Calculated properties

Crystal; Space group; System; Theory; Calculated widest gap near the Fermi level [eV]; Calculated gap between filled and empty levels [eV]
triclinic ordered ReS0.5Se1.5; P-1; Sb_{Se} defect (site 2 of 3), substituted fraction x = 1/18; r2SCAN+D3(BJ)-ATM; 0.651; 0.000